First-principles data

compound  symmetry  method  volume per atom [Å3/atom]
Hg5MgS2Te4  P3m1  PET-MAD-S 1.6+D3(BJ) (machine-learned potential)  31.4